Fr3La(PO4)2 (P-3m1)
functional: r²SCAN
electrons per atom (filled shells, La 5d): 1.2
band centre from the valence band top (filled shells, La 5d): -3.48 eV
electrons per atom (filled shells, La 4f): 0.2
band centre from the valence band top (filled shells, La 4f): -2.18 eV
electrons per atom (filled shells, P 3p): 1.1
band centre from the valence band top (filled shells, P 3p): -4.50 eV

Ca3Hf2TaN6 (C2/m)
functional: r²SCAN
absorption of a small sphere in water (400 to 700 nm): 3.2 μm²/μm³
absorption of a small sphere in water (700 to 1350 nm): 21 μm²/μm³

HfZrSe6 (Pm)
functional: r²SCAN+rVV10
bulk over shear modulus: 1.64
longitudinal sound speed: 3.28 km/s
transverse sound speed: 1.90 km/s
mean sound speed: 2.11 km/s
Debye temperature: 219 K
minimum lattice thermal conductivity: 0.48 W/(m K)

Mg2InGa8 (P4/mmm)
functional: r²SCAN
width of hyperbolic range: 0.00 eV
mean interband ε2 from 800 to 2500 nm: 97

Ba2SbAt (R-3m), Mössbauer signal from 121Sb nuclei
functional: r²SCAN+rVV10
isomer shift against InSb (Sb): 1.15 mm/s
quadrupole coupling (Sb): -1.99 mm/s
field gradient Vzz (Sb): 4.55 ×10²¹ V/m²
field gradient's asymmetry (Sb): 0.00

La2MgCBi (P4/mmm)
functional: r²SCAN+rVV10
states at Fermi level with spin-orbit coupling: 0.38 per eV per atom

Mo2CrSi6 (C222)
functional: r²SCAN shifted to the HSE06 gap
calculated onset above band gap: 0.65 eV
onset of direct absorption at 10 per μm: 1.51 eV
direct absorption at 589 nm: 51 per μm
efficiency of an ideal solar cell 0.5 μm thick by direct absorption: 11.1 %

CrIrI6 (C2)
functional: r²SCAN+U+rVV10 shifted to the HSE06 gap
refractive index at long wavelengths: 2.58
electronic permittivity: 6.68
refractive index at 589 nm: 3.06
birefringence at long wavelengths: 0.170
birefringence at 589 nm: 0.575
onset of direct absorption at 1 per μm: 1.88 eV

Li3AuI4 (Pmn21)
functional: r²SCAN+rVV10
volume: 32 Å³/atom

ScMgPt4Ga2 (P4/mmm)
functional: r²SCAN
electrons per atom (filled shells, Ga 4p): 2.5
band centre from the Fermi level (filled shells, Ga 4p): -4.27 eV

Sr3Pd3Si (C2/m)
functional: r²SCAN
electrons per atom (filled shells, Pd 4d): 9.6
band centre from the Fermi level (filled shells, Pd 4d): -2.98 eV
electrons per atom (filled shells, Si 3p): 3.3
band centre from the Fermi level (filled shells, Si 3p): -2.91 eV

CoZnSn (Cmcm), Mössbauer signal from 119Sn nuclei
functional: r²SCAN
isomer shift against CaSnO3 or SnO2 (Sn): 1.79 mm/s
quadrupole splitting (Sn): 0.81 mm/s
field gradient Vzz (Sn): -9.75 ×10²¹ V/m²
field gradient's asymmetry (Sn): 0.13